Calculated properties

[transition-state theory on rev-vdW-DF2//r²SCAN+rVV10 (no better than guessing on published processes)] TiN(111), with a full layer of NH in the places of the next N versus methylated amorphous SiO2 (a model of SiOCH), with 2.8 Si-CH3 and 1.4 OH per nm², initial uptake of bis(ethylcyclopentadienyl)ruthenium after the inhibitor (dimethylamino)trimethylsilane (100 Pa; a full layer wherever it stays), precursor gas at 10 Pa (remark: this method missed its lab check on sticking probabilities; first steps on ideal surfaces, not a film's selectivity; one patch of a glass that a learned potential made; the slab may have a lower form; this approach missed its lab check on selectivity; uptake on NH-covered TiN may be too low): log10 of the uptake rate on NH-covered TiN over that on SiOCH (150 °C) = -1.1, log10 of the uptake rate on NH-covered TiN over that on SiOCH (250 °C) = -1.7, log10 of the uptake rate on NH-covered TiN over that on SiOCH (350 °C) = -1.8